Simulation summary

compound & space group & system & functional & remark & result \\
\hline
amorphous SiO2 with 4.1 F per nm² & - & etch step (*O)SiF3 + ClF3(g) → *OClF2 + SiF4(g) (ClF3 breaking the last Si-O back bond; once the site has reacted with 1 HF), at the Si that starts bonded to F at 1.56, F at 1.57, F at 1.57 and O at 1.61 Å, whose 1.61 Å bond breaks, 1.45 nm² cell & r2SCAN+rVV10 & one patch of a glass that a learned potential made; one site of one small amorphous model; the surface is metastable, as it has a lower form & change in the cell's outward dipole (at the transition state, from the surface before the step) 0.33 e Å \\
monoclinic ZrO2 & P2_1/c, monoclinic & Ge-on-Zr substitution, net spin 1 μB at charge +1 and 0 μB at charge 0 & DD-r2SCAN & the host itself traps this carrier about as well & transition level above valence band (+1/0) 1.03 eV; transition level below conduction band (+1/0) 4.98 eV \\
RuAl (CsCl prototype), Σ5 (310)[001] symmetric tilt GB, Ta on Al site & - & one solute atom per 0.84 nm² & r2SCAN & not checked against measurements & segregation energy from a substitutional site in bulk RuAl (negative if bound) (most stable site) 0.32 eV \\
bixbyite In2O3 & - & Ti-O pair (Ti_In–O_i), in its lowest form at each charge & HSE06 & not checked against measurements & transition level above valence band (+2/+1) 0.49 eV; pressure coefficient of the transition level's height above the valence band (+2/+1) -24 meV/GPa; pressure coefficient of the transition level's depth below the conduction band (+2/+1) 61 meV/GPa \\
HfO2 with an amorphous structure & - & one Ne atom, at one cell's lowest site, centred 2.54 Å from the nearest atom of the undisturbed glass, closest contact Ne to O 2.60 Å & PBE0-D3(BJ) on r2SCAN+rVV10 geometries & not checked against measurements; a learned potential made the glass & solution energy (from the free gas, negative if bound) 0.21 eV \\
the gas-phase reaction Zn(N(CH3)2)(C2H5) → ZnH(N(CH3)2) + C2H4 & - & - & rev-vdW-DF2//PBE0-D3(BJ) & not checked against measurements & reaction enthalpy at 298 K 96.4 kJ/mol \\
atomistic model 2 of a layer of SiO2 on top of Si3N4 & - & model's 72 O atoms bonded to two Si in the amorphous SiO2 in a stack & PBEsol on HSE06 geometries & atoms' shifts narrowly missed their lab check; one small model of the interface & mean initial-state O 1s binding-energy shift (relative to the mean line inside the amorphous SiO2) -0.03 eV; lowest initial-state O 1s binding-energy shift (relative to the mean line inside the amorphous SiO2) -0.43 eV; highest initial-state O 1s binding-energy shift (relative to the mean line inside the amorphous SiO2) 0.44 eV \\
gas-phase reaction AsMe2(OH) → AsMe2 + OH & - & - & PBE0-D3(BJ) & not checked against measurements & bond dissociation enthalpy at 298 K 341.5 kJ/mol; reaction entropy at 298 K and 1 bar 152 J/(mol K) \\
the aqueous conversion of [Ge(C2O4)(OH)3(H2O)]⁻ (distorted octahedral, singlet, ligand bound by 2 carboxyl O) to [Ge(C2O4)(OH)3]⁻ (trigonal bipyramidal, singlet, ligand bound by 2 carboxyl O) & - & balanced by liquid water; ligand, in any protonation state: oxalate & ωB97M-V/SMD//B3LYP-D4 with no outer waters & not checked against measurements & standard Gibbs energy change at 25 °C -12.4 kJ/mol \\
isolated system of one neutral germanium atom and one neutral molybdenum atom & - & lowest electronic state found, head-on collision, by centre-of-mass energy & scalar-relativistic r2SCAN & not checked against measurements & distance of closest approach (at 1 eV) 1.846 Å; distance of closest approach (at 3 eV) 1.753 Å; distance of closest approach (at 10 eV) 1.580 Å; distance of closest approach (at 30 eV) 1.366 Å; distance of closest approach (at 100 eV) 1.094 Å; distance of closest approach (at 300 eV) 0.846 Å \\
amorphous Ta2O5 with 4.7 OH per nm² & - & reaction O-H* + Ru(EtCp)2 → O-Ru(EtCp)* + EtCpH (Ru(EtCp)2 = bis(ethylcyclopentadienyl)ruthenium), 1.27 nm² cell & rev-vdW-DF2//r2SCAN+rVV10 & r2SCAN+rVV10 missed its lab check on barriers; one patch of a glass that a learned potential made; the slab has a lower form & activation barrier (from the adsorbed state) 1.47 eV; transition-state energy (relative to the separated reactants) 0.27 eV \\
N3≡Ga• dangling bond near the Al2O3/Al0.25Ga0.75N(0001) interface & - & 0.9 Å into the Al0.25Ga0.75N from interface 1, the Ga face, (0001), of Al0.25Ga0.75N against Al2O3, total charge 0, reaction: Ga• + H2O → Ga-OH + H & HISS & one path at one site in one model; the released atom ends up bonded, not free; not checked against measurements & reverse barrier 0.51 eV \\
[Mn(H2O)6]²⁺ + C2H6O7P2²⁻ = [Mn(C2H6O7P2)(H2O)4] + 2 H2O (aqueous) & - & ligand, in any protonation state: 1-hydroxyethane-1,1-diphosphonate & r2SCAN-D4/SMD//B3LYP-D4 with 12 explicit outer waters & the same calculation in ωB97M-V/SMD missed its lab check; the method's mean absolute error on like measurements is 1.9 log units & log10 of the binding constant at 25 °C 6.3 \\
(001) surface of SnF4 & - & ligand transfer F* + TiCl4 → Cl* + TiFCl3, which hands Cl to a top Sn atom (originally bonded to 6 F), 1.65 nm² cell & r2SCAN+rVV10 & this method missed its lab check on barriers & activation barrier (from the adsorbed state) 0.30 eV; transition-state energy (relative to the separated reactants) -0.16 eV; reverse barrier (from the adsorbed products) 0.95 eV; overall barrier (largest rise from any state to a later one, desorption included) 0.60 eV \\
amorphous In-Zn oxide (In:Zn = 5:1) & - & O atom (bonded to 2 In and 1 Zn; to 3 In and 1 Zn without the defect; 1.77 Å from the defect) at an O vacancy (charge +2; the missing O was bonded to 2 In and 1 Zn; nearest metals In at 1.9 Å, Zn at 2.0 Å, In at 2.2 Å, In at 3.0 Å and In at 3.2 Å) & r2SCAN & such values missed their lab check; a learned potential made the glass; the structure isn't a minimum in HSE06 & quadrupole coupling C_Q of ¹⁷O -4.35 MHz; field-gradient asymmetry η 0.86 \\
Si(111), with one H on each top Si atom & - & etch step (*Si)SiHF2 → *SiF + SiHF(g) (SiHF leaving), 1.15 nm² cell & r2SCAN+rVV10 & - & length of the new Si-F bond in the product 1.62 Å \\